Computed values

At the r²SCAN+rVV10 level, a loss peak (mostly the bend of OH bonded to Hf and Si) in the infrared difference spectrum (after less before, reacting groups only, field normal to the surface, 20 cm-1 line width) of the step O-HfCl3* + H → O-HfCl2* + HCl (earlier: HfCl4 binds at O-H and loses Cl as HCl) on hydroxylated (101) face of α-cristobalite SiO2 with 4.9 OH nm⁻² present as single silanols (1.6 nm² per periodic cell) (remark: such values missed their lab check in r2SCAN+rVV10; the product may have lower forms) shows a ν̃_harm of 1136 cm^-1.